First-principles data

Formula & Symmetry & Method & Remark & Formation enthalpy [eV atom⁻¹] \\
\hline
NiCo2Fe9Mn3 & Cm & DFT-PBEsol & doubtful & 0.04 \\